Within GGA-PBE, GeSiO₄ [Pmn2₁, No. 31] (remark: doubtful: it includes the strain energy of another functional's geometry) is found to have a formation energy from the elements of -2.08 eV atom⁻¹.